- Cd2ZnBeS2Se2 (Pm): r²SCAN+D3(BJ)+SOC theoretical band gap 2.1 eV